Simulation summary

Task: estimate the PW91 result for Be12Zr (space group I4/mmm).
Answer: average DOS within approximately ±0.4 eV of the Fermi level 0.189 states/eV per atom

Task: estimate the revTPSS result for Al3B5As8 (space group Pm, no. 6).
Answer: average DOS within approximately ±0.4 eV of the Fermi level 0.202 states/eV per atom